DFT results

Rb2TmTe3O12 (space group R-3m) was studied in DFT-r2SCAN (remark: 4f levels left out), where its calculated band gap equals 0.00 eV.
RhPd3Sn2 (space group Pmc2_1) was studied in DFT-r2SCAN, where its bare Drude plasma energy equals 3.22 eV, its lowest bare plasma energy over all polarisations equals 2.55 eV, its plasmonic quality factor −ε1/ε2 at 633 nm equals 0.31, its fraction of incident sunlight absorbed by an opaque specimen equals 40 %, its luminous transmittance of a 10 nm thick film equals 29 % and its width of the energy range where the principal components of Re ε differ in sign equals 0.00 eV.
Sn4OS3 (space group Pmn2_1) was studied in r2SCAN+rVV10, where its valence-band separation Ev1 − Ev2 equals 0.00 eV.
LiPbInO4 (space group Imma) was studied in DFT-r2SCAN, where its electron DOS mass mde equals 0.34 m0, its effective conduction band density of states (300 K) equals 5e+18 cm^-3, its splitting between the lowest and second-lowest conduction bands equals 1.81 eV, its effective mass (holes) equals 2.4 m0, its valence-band density-of-states effective mass equals 5.2 m0 and its hole effective density of states (Nv) at 300 K equals 3e+20 cm^-3.